Computed values

With rVV10, we obtain for Sb3AsS2Se4 (#8) a minimum optical phonon frequency ω_min at the Γ point (imaginary modes negative) of 37.16 cm^-1.
Calculations on ScPtPdIn (F-43m) with r²SCAN+rVV10 yield a volume per atom of 17 A^3/atom.